Calculated properties

C in Fd-3m, Mn on C's site, net spin 2 μB at charge +1 and 1 μB at charge 0 | DFT-r2SCAN (remark: such values missed their lab check) | relaxation energy (charge +1, from the geometry of charge 0): 0.06 eV | Huang Rhys factor (charge +1, from the geometry of charge 0): 0.51 | effective phonon energy (charge +1, along the +1/0 configuration coordinate): 109 meV | relaxation energy (charge 0, from the geometry of charge +1): 0.06 eV | Huang Rhys factor (charge 0, from the geometry of charge +1): 0.51 | effective phonon energy (charge 0, along the +1/0 configuration coordinate): 111 meV
monoclinic zirconia in P2_1/c, copper dopant on a zirconium site, total magnetization (μB): 1 for q = 0, 0 for q = -1 | HISS (remark: the spin is unsure; a lower electronic state was found; such values missed their lab check) | relaxation energy (charge 0, from the geometry of charge -1): 1.48 eV | Huang Rhys factor (charge 0, from the geometry of charge -1): 37 | effective phonon energy (charge 0, along the 0/-1 configuration coordinate): 36 meV | relaxation energy (charge -1, from the geometry of charge 0): 1.59 eV | Huang Rhys factor (charge -1, from the geometry of charge 0): 38 | effective phonon energy (charge -1, along the 0/-1 configuration coordinate): 38 meV
α-Al2O3 in R-3c, Co on Al's site, net spin 2 μB at charge 0 and 3 μB at charge -1, in a metastable form at charge 0 | HISS (remark: a lower electronic state was found; such values missed their lab check) | relaxation energy (charge 0, from the geometry of charge -1): 1.46 eV | Huang Rhys factor (charge 0, from the geometry of charge -1): 21 | effective phonon energy (charge 0, along the 0/-1 configuration coordinate): 61 meV | relaxation energy (charge -1, from the geometry of charge 0): 1.55 eV | Huang Rhys factor (charge -1, from the geometry of charge 0): 24 | effective phonon energy (charge -1, along the 0/-1 configuration coordinate): 57 meV
alpha-quartz silica in P3_221, fluorine interstitial neighboring an aluminum dopant on a silicon site, total magnetization (μB): 1 for q = -1, 0 for q = -2 | DFT-HSE06 (remark: it has rearranged away from the named sites; the pair isn't bound at some charges; such values missed their lab check) | relaxation energy (charge -1, from the geometry of charge -2): 1.56 eV | Huang Rhys factor (charge -1, from the geometry of charge -2): 32 | effective phonon energy (charge -1, along the -1/-2 configuration coordinate): 42 meV | relaxation energy (charge -2, from the geometry of charge -1): 2.10 eV | Huang Rhys factor (charge -2, from the geometry of charge -1): 44 | effective phonon energy (charge -2, along the -1/-2 configuration coordinate): 42 meV
rutile (titanium dioxide), iridium dopant on a titanium site, total magnetization (μB): 2 for q = +1, 1 for q = 0 | DFT-r2SCAN (remark: depends on the cell's size; such values missed their lab check) | relaxation energy (charge +1, from the geometry of charge 0): 0.60 eV | Huang Rhys factor (charge +1, from the geometry of charge 0): 12 | effective phonon energy (charge +1, along the +1/0 configuration coordinate): 37 meV | relaxation energy (charge 0, from the geometry of charge +1): 0.57 eV | Huang Rhys factor (charge 0, from the geometry of charge +1): 12 | effective phonon energy (charge 0, along the +1/0 configuration coordinate): 36 meV
4H-silicon carbide, magnesium dopant on a silicon site neighboring a carbon antisite on the silicon site, kk configuration on Si sites, total magnetic moment 1 μ_B for q = -1 and 0 μ_B for q = -2 | DFT-r2SCAN (remark: such values missed their lab check) | relaxation energy (charge -1, from the geometry of charge -2): 0.33 eV | Huang Rhys factor (charge -1, from the geometry of charge -2): 4.5 | effective phonon energy (charge -1, along the -1/-2 configuration coordinate): 64 meV | relaxation energy (charge -2, from the geometry of charge -1): 0.40 eV | Huang Rhys factor (charge -2, from the geometry of charge -1): 5.0 | effective phonon energy (charge -2, along the -1/-2 configuration coordinate): 73 meV
ordered Hf0.5Zr0.5O2 in Pc, sulfur dopant on an oxygen site, O position, neighbour shell 2 Hf + 1 Zr averaging 2.11 Å, spin moment 1 μB at q = +1, 0 μB at q = 0 | DFT-HSE06 (remark: one charge is never the lowest (negative U); such values missed their lab check) | relaxation energy (charge +1, from the geometry of charge 0): 0.91 eV | Huang Rhys factor (charge +1, from the geometry of charge 0): 26 | effective phonon energy (charge +1, along the +1/0 configuration coordinate): 27 meV | relaxation energy (charge 0, from the geometry of charge +1): 1.01 eV | Huang Rhys factor (charge 0, from the geometry of charge +1): 29 | effective phonon energy (charge 0, along the +1/0 configuration coordinate): 28 meV
diamond cubic Si in Fd-3m, Al on Si's site next to interstitial C, net spin 0 μB at charge +1 and 1 μB at charge 0, in a metastable form at charge 0 | DFT-r2SCAN (remark: it has rearranged away from the named sites; the same atoms are lower as another defect; such values missed their lab check) | relaxation energy (charge +1, from the geometry of charge 0): 0.04 eV | Huang Rhys factor (charge +1, from the geometry of charge 0): 1.6 | effective phonon energy (charge +1, along the +1/0 configuration coordinate): 25 meV | relaxation energy (charge 0, from the geometry of charge +1): 0.04 eV | Huang Rhys factor (charge 0, from the geometry of charge +1): 1.7 | effective phonon energy (charge 0, along the +1/0 configuration coordinate): 26 meV
stibnite Sb2S3 in Pnma, interstitial Pt | r2SCAN+rVV10 with HSE06 band edges (remark: a lower state may be missing; unreliable, as a larger cell changes the relaxation energy greatly) | relaxation energy (electron capture at charge +4): 0.37 eV | mean phonon energy (electron capture at charge +4): 22 meV
m-hafnium oxide, missing oxygen atom neighboring a magnesium dopant on a hafnium site, O site, CN = 3 (Hf), d_avg = 2.08 Å, M = 0 μB (q = 0), 1 μB (q = -1), metastable at q = 0 | DFT-HSE06 (remark: such values missed their lab check) | relaxation energy (charge 0, from the geometry of charge -1): 1.22 eV | Huang Rhys factor (charge 0, from the geometry of charge -1): 38 | effective phonon energy (charge 0, along the 0/-1 configuration coordinate): 27 meV | relaxation energy (charge -1, from the geometry of charge 0): 1.16 eV | Huang Rhys factor (charge -1, from the geometry of charge 0): 36 | effective phonon energy (charge -1, along the 0/-1 configuration coordinate): 27 meV
zinc-blende indium phosphide in F-43m, rhenium dopant on an indium site, total magnetization (μB): 1 for q = +1, 0 for q = 0 | HISS (remark: such values missed their lab check) | relaxation energy (charge +1, from the geometry of charge 0): 0.11 eV | Huang Rhys factor (charge +1, from the geometry of charge 0): 5.1 | effective phonon energy (charge +1, along the +1/0 configuration coordinate): 18 meV | relaxation energy (charge 0, from the geometry of charge +1): 0.11 eV | Huang Rhys factor (charge 0, from the geometry of charge +1): 5.1 | effective phonon energy (charge 0, along the +1/0 configuration coordinate): 19 meV
tetragonal strontium titanate in I4/mcm, molybdenum dopant on a titanium site, total magnetization (μB): 1 for q = +1, 2 for q = 0 | DFT-r2SCAN (remark: depends on the cell's size; may include a distortion of the host itself; from an extrapolated curve; such values missed their lab check) | relaxation energy (charge 0, from the geometry of charge +1): 0.56 eV | Huang Rhys factor (charge 0, from the geometry of charge +1): 13
zinc-blende GaP in F-43m, Ge on P's site, net spin 1 μB at charge 0 and 0 μB at charge -1 | DFT-HSE06 (remark: from an extrapolated curve; such values missed their lab check) | relaxation energy (charge 0, from the geometry of charge -1): 0.15 eV | Huang Rhys factor (charge 0, from the geometry of charge -1): 7.3
IGZO (InGaZnO4) in P2/m, interstitial oxygen neighboring an aluminum dopant on a gallium site, cation-ordered structure, total magnetic moment 1 μB for q = +1 and 0 μB for q = 0 | HISS (remark: such values missed their lab check) | relaxation energy (charge +1, from the geometry of charge 0): 1.43 eV | Huang Rhys factor (charge +1, from the geometry of charge 0): 39 | effective phonon energy (charge +1, along the +1/0 configuration coordinate): 33 meV | relaxation energy (charge 0, from the geometry of charge +1): 1.67 eV | Huang Rhys factor (charge 0, from the geometry of charge +1): 44 | effective phonon energy (charge 0, along the +1/0 configuration coordinate): 35 meV
wurtzite aluminum nitride in P6_3mc, missing aluminum atom neighboring a carbon dopant on a nitrogen site, total spin moment of 1 μB in the +1 charge state and 0 μB in the 0 charge state, with a metastable structure in the +1 charge state | DFT-r2SCAN (remark: it has rearranged away from the named sites; one charge is never the lowest (negative U); the same atoms are lower as another defect; such values missed their lab check) | relaxation energy (charge +1, from the geometry of charge 0): 0.73 eV | Huang Rhys factor (charge +1, from the geometry of charge 0): 14 | effective phonon energy (charge +1, along the +1/0 configuration coordinate): 43 meV | relaxation energy (charge 0, from the geometry of charge +1): 0.93 eV | Huang Rhys factor (charge 0, from the geometry of charge +1): 17 | effective phonon energy (charge 0, along the +1/0 configuration coordinate): 49 meV
cubic gallium arsenide, tungsten interstitial, total magnetization (μB): 3 for q = +3, 2 for q = +2 | DFT-r2SCAN (remark: one charge would lose its carrier to a band; such values missed their lab check) | relaxation energy (charge +3, from the geometry of charge +2): 0.14 eV | Huang Rhys factor (charge +3, from the geometry of charge +2): 9.9 | effective phonon energy (charge +3, along the +3/+2 configuration coordinate): 14 meV | relaxation energy (charge +2, from the geometry of charge +3): 0.15 eV | Huang Rhys factor (charge +2, from the geometry of charge +3): 9.4 | effective phonon energy (charge +2, along the +3/+2 configuration coordinate): 15 meV